Simulation summary

We ran ωB97X-D3(BJ) on gaseous SiCpH2 (name: (cyclopentadienyl)dihydridosilicon) and found that its minimum center–ligand bond length r(Si–C) is 1.913 angstrom, its maximum Si–C distance (central atom to ligand) is 3.466 angstrom, its center-to-ligand Si-H separation is 1.495 angstrom, its minimum Cp–Si–H angle is 82 °, its largest Cp(centroid)–Si–H angle is 121 ° and its bond angle ∠(H–Si–H) is 110 °.
We ran ωB97X-D3(BJ) on gaseous SiMe3(NHMe)⁺ (doublet, cation of: trimethyl(methylamino)silane) and found that its minimum center–ligand bond length r(Si–C) is 1.845 angstrom, its maximum Si–C distance (central atom to ligand) is 1.851 angstrom, its d(Si–N) is 1.868 angstrom, its smallest angle between two Si–C bonds at the same Si atom is 114 °, its maximum C–Si–C valence angle is 115 ° and its smallest C–Si–N valence angle is 103 °.
We ran ωB97X-D3(BJ) on gaseous SiCpCl⁺ (doublet, cation of: chloro(cyclopentadienyl)silicon) and found that its minimum center–ligand bond length r(Si–C) is 2.061 angstrom, its maximum Si–C distance (central atom to ligand) is 2.247 angstrom, its d(Si–Cl) is 2.043 angstrom and its Cl–Si–Cp(centroid) is 140 °.
When gaseous SiMe3(iBu) is calculated with PBE0-D3(BJ), the shortest Si-C bond in the coordination sphere of the central atom is 1.877 angstrom, the max. Si-C bond length (central atom to ligand) is 1.888 angstrom, the q(Si) of the central atom, IAO is 1.17 e and the QTAIM charge on the central Si is 2.84 e.
We ran r²SCAN on cubic C1 Si1 (space group No. 216) (pure shear stress on the (111) plane in the [11-2] direction) and found that its shortest Si–C bond length at peak stress among bonds present in the unstrained crystal is 1.85 angstrom and its longest Si-C distance at maximum stress among pairs that are neighbours in the undeformed lattice is 2.00 angstrom.
We ran ωB97X-D3(BJ) on gaseous Si(CF3)2⁺ (doublet, rearranged, cation of: bis(trifluoromethyl)silicon) and found that its shortest Si–C interatomic distance is 1.806 angstrom.
When gaseous SiCpH3⁻ (doublet, anion of: (cyclopentadienyl)silane) is calculated with ωB97X-D3(BJ) (remark: the ion is at best metastable), the minimum center–ligand bond length r(Si–C) is 2.562 angstrom, the maximum Si–C distance (central atom to ligand) is 3.648 angstrom, the minimum center–ligand bond length r(Si–H) is 1.494 angstrom, the maximum Si–H distance (central atom to ligand) is 1.540 angstrom, the minimum Cp–Si–H angle is 64 ° and the largest Cp(centroid)–Si–H angle is 154 °.
When an ordered substitutional alloy with C occupying 1/8 of the Si sites in Si (space group No. 227) (cell formula Si7C, SG P-43m, charge 0, tensile axis [111], other σ_ij = 0) is calculated with r²SCAN, the shortest Si–C bond length at peak stress among bonds present in the unstrained crystal is 2 angstrom, the longest Si-C distance at maximum stress among pairs that are neighbours in the undeformed lattice is 2.40 angstrom, the shortest Si–Si bond length at peak stress among bonds present in the unstrained crystal is 2.34 angstrom and the max. Si-Si interatomic distance at max. stress (zero-strain neighbor list) is 2.51 angstrom.
When gaseous SiMe3(CH2tBu) is calculated with PBE0-D3(BJ), the shortest Si-C bond in the coordination sphere of the central atom is 1.878 angstrom, the max. Si-C bond length (central atom to ligand) is 1.891 angstrom, the q(Si) of the central atom, IAO is 1.17 e and the QTAIM charge on the central Si is 2.83 e.
When gaseous SiMe3(StBu)⁻ (doublet, in loosely held pieces, anion of: (tert-butanethiolato)trimethylsilane) is calculated with ωB97X-D3(BJ), the shortest Si–C interatomic distance is 1.901 angstrom and the d(Si–S) is 2.044 angstrom.
We ran ωB97X-D3(BJ) on gaseous SiMe2(iPr)⁺ (singlet, cation of: isopropyldimethylsilicon) and found that its minimum center–ligand bond length r(Si–C) is 1.826 angstrom, its maximum Si–C distance (central atom to ligand) is 1.833 angstrom, its smallest angle between two Si–C bonds at the same Si atom is 119 ° and its maximum C–Si–C valence angle is 121 °.
We ran PBE0-D3(BJ) on gaseous SiMe3(nBu) and found that its shortest Si-C bond in the coordination sphere of the central atom is 1.876 angstrom, its max. Si-C bond length (central atom to ligand) is 1.882 angstrom, its q(Si) of the central atom, IAO is 1.19 e and its QTAIM charge on the central Si is 2.84 e.
We ran ωB97X-D3(BJ) on gaseous SiMe2(CF3)⁺ (singlet, cation of: dimethyl(trifluoromethyl)silicon) and found that its minimum center–ligand bond length r(Si–C) is 1.811 angstrom, its maximum Si–C distance (central atom to ligand) is 1.929 angstrom, its smallest angle between two Si–C bonds at the same Si atom is 115 ° and its maximum C–Si–C valence angle is 129 °.